Calculated properties

bare (111) face of copper, reaction Ru(EtCp)2 → Ru(EtCp)* + EtCp* (Ru(EtCp)2 = bis(ethylcyclopentadienyl)ruthenium) at a full inhibitor layer of 1,3-diisopropylimidazol-2-ylidene (bound by IiPr → IiPr*; 1.3 per nm²), less one molecule per cell,, 1.48 nm² cell | rev-vdW-DF2//r2SCAN+rVV10 (remark: not checked against measurements) | ΔETS (vs. separated reactants): 1.26 eV | transition-state energy relative to the adsorbed state: 2.28 eV | E(adsorbed products) − E(separated reactants): -0.21 eV
bare (110) face of tungsten, reaction [C3H4F3S]* + HfCl4 → Cl* + [C3H4F3S]HfCl3 at a full inhibitor layer of CF3C2H4SH (bound by CF3C2H4SH → C3H4SF3* + ½ H2; 6.1 per nm²), 1.48 nm² cell | r2SCAN+rVV10 (remark: not checked against measurements; a structure isn't fully relaxed; from a constrained structure, not a true saddle) | ΔETS (vs. separated reactants): 4.29 eV | transition-state energy relative to the adsorbed state: 4.65 eV
bare Ru(0001), reaction HfCl4 → HfCl3* + Cl* at a full inhibitor layer of (dimethylamino)dimethyl(3,3,3-trifluoropropyl)silane (bound by SiMe2(C2H4CF3)(NMe2) → SiC7H15NF3* + ½ H2; 1.9 per nm²), less one molecule per cell,, 1.57 nm² cell | optB88-vdW//r2SCAN+rVV10 (remark: not checked against measurements; an unconfirmed saddle; the inhibitors move aside, over an unknown barrier) | ΔETS (vs. separated reactants): -2.36 eV | transition-state energy relative to the adsorbed state: 0.38 eV | transition-state destabilization by the inhibitor (positive if raised), inhibited minus uninhibited surface at their respective best sites: -0.12 eV
amorphous HfO₂ surface with an OH density of 6.7 nm⁻², reaction [C5H7O2]* + HfCpCl3 → Cl* + [C5H7O2]Hf(C5H5)Cl2* (HfCpCl3 = trichloro(cyclopentadienyl)hafnium) at a full inhibitor layer of acetylacetone (enol) (bound by Hacac + OH* → C5H7O2* + H2O; 3.3 per nm²), less one molecule per cell,, 1.19 nm² cell | ωB97M-V//r2SCAN+rVV10 (remark: not checked against measurements; a higher saddle may lie on the way; an unconfirmed saddle; one patch of a glass that a learned potential made) | ΔETS (vs. separated reactants): 0.34 eV | transition-state energy relative to the adsorbed state: 0.93 eV